DFT results

F6 Na1 Te1 [P312, #149] was studied in HSE06, where its sizes of the largest moments within atomic spheres (Te) equals 0.15 μB and its sizes of the largest moments within atomic spheres (F) equals 0.12 μB.
Within HSE06, Ba5 O14 V5 [C2/m, #12] is found to have a sizes of the largest moments within atomic spheres (V) of 1.86 μB.
Ba1 Bi1 Cr2 O8 [C2/m, #12] was studied in HSE06, where its sizes of the largest moments within atomic spheres (Cr) equals 0.76 μB.
Within HSE06, Ba1 Cr2 La1 O8 [C2, #5] is found to have a sizes of the largest moments within atomic spheres (Cr) of 0.78 μB.
Within HSE06, Rb3BiF7 [Cm] is found to have a sizes of the largest moments within atomic spheres (Bi) of 0.16 μB and a sizes of the largest moments within atomic spheres (F) of 0.11 μB.
Ce2 Cs2 S6 Sc1 [C2/m, #12] was studied in HSE06, where its sizes of the largest moments within atomic spheres (Ce) equals 0.99 μB.
Within HSE06, Cl1 O4 Rb2 [P42/mnm, #136] is found to have a sizes of the largest moments within atomic spheres (O) of 0.52 μB.
Within HSE06, Cd1 Cs2 F6 Na1 [Fm-3m, #225] is found to have a sizes of the largest moments within atomic spheres (Cd) of 0.20 μB and a sizes of the largest moments within atomic spheres (F) of 0.14 μB.
Within HSE06, O6 Re1 Sr2 Yb1 [Fm-3m, #225] is found to have a sizes of the largest moments within atomic spheres (Yb) of 0.97 μB and a sizes of the largest moments within atomic spheres (Re) of 0.90 μB.
Within HSE06, Cu2 Li3 O6 Pt1 [C2/m, #12] is found to have a sizes of the largest moments within atomic spheres (Cu) of 1.00 μB and a sizes of the largest moments within atomic spheres (O) of 0.24 μB.
Within HSE06, Cl14 Co3 K6 [P1, #1] is found to have a sizes of the largest moments within atomic spheres (Co) of 3.07 μB and a sizes of the largest moments within atomic spheres (Cl) of 0.18 μB.
Within HSE06, C1 Cl18 Cs2 Sc7 [R-3, #148] is found to have a sizes of the largest moments within atomic spheres (Sc) of 0.14 μB.